Simulation summary

Formula & Symmetry & Case & Functional & Result \\
\hline
GaZn$_{2}$Zr & P6$_{3}$/mmc, no. 194 & on the lattice of ZrCu2Ga & DFT-r2SCAN & mean nearest-neighbour distance 2.568 Å; Zn-site bond length averaged over the 11 nearest neighbours 2.679 Å \\
Co$_{2}$Sn & P6$_{3}$/mmc, no. 194 & on the lattice of Co2Ge & DFT-r2SCAN & mean nearest-neighbour distance 2.347 Å; Sn-site bond length averaged over the 11 nearest neighbours 2.489 Å \\
In$_{3}$S$_{4}$SbTe$_{2}$ & Cm, no. 8 & +1.6% uniaxial strain along [001], other dimensions held & DFT-HSE06 & mean nearest-neighbour distance 2.537 Å; shortest Te–X distance (X in the first shell) 2.725 Å; maximum first-shell Te–neighbour separation r$_{max}$ 3.022 Å \\
K$_{2}$MgS$_{4}$Sn & P$\bar{4}$2m, no. 111 & on the lattice of MgAg2SnS4 & DFT-r2SCAN & mean nearest-neighbour distance 2.411 Å; K-site bond length averaged over the 4 nearest neighbours 2.696 Å \\
MnPt$_{2}$Sc & P4/mmm, no. 123 & -3.6% biaxial strain in the (001) plane, other dimensions held & DFT-PBEsol & mean nearest-neighbour distance 2.702 Å; shortest Mn–X distance (X in the first shell) 2.702 Å; maximum first-shell Mn–neighbour separation r$_{max}$ 2.768 Å \\
HfPtS3Te & P3m1 & on the lattice of TiPtS3Te & r2SCAN+rVV10 & mean nearest-neighbour distance 2.506 Å; Hf-site bond length averaged over the 6 nearest neighbours 2.530 Å \\
C$_{6}$Cu$_{3}$LiNa$_{2}$ & R32, no. 155 & on the lattice of Na2LiAu3C6 & DFT-HSE06 & mean nearest-neighbour distance 1.752 Å; Cu-site bond length averaged over the 2 nearest neighbours 1.973 Å \\
LaPdCuZn & R3m & -1.5% biaxial strain in the (0001) plane, other dimensions held & DFT-r2SCAN & mean nearest-neighbour distance 2.645 Å; shortest Pd–X distance (X in the first shell) 2.563 Å; maximum first-shell Pd–neighbour separation r$_{max}$ 3.090 Å \\
CsHgTlCl6 & P312 & +3% uniaxial strain along [11-20], other dimensions held & DFT-HSE06 & mean nearest-neighbour distance 2.718 Å; shortest Hg–X distance (X in the first shell) 2.656 Å; maximum first-shell Hg–neighbour separation r$_{max}$ 2.777 Å \\
Ag$_{4}$Co & Ibam, no. 72 & +1.5% uniaxial strain along [100], other dimensions held & DFT-PBEsol & mean nearest-neighbour distance 2.592 Å; shortest Ag–X distance (X in the first shell) 2.605 Å; maximum first-shell Ag–neighbour separation r$_{max}$ 3.280 Å \\
LuNbO4 & I41/a & on the lattice of LuBiO4 & DFT-HSE06 & mean nearest-neighbour distance 1.955 Å; Nb-site bond length averaged over the 4 nearest neighbours 1.872 Å \\
magnesium aluminium oxide & R3m, no. 160 & -3.6% uniaxial strain along [11-20], other dimensions held & DFT-HSE06 & mean nearest-neighbour distance 1.874 Å; shortest Al–X distance (X in the first shell) 1.781 Å; maximum first-shell Al–neighbour separation r$_{max}$ 2.021 Å \\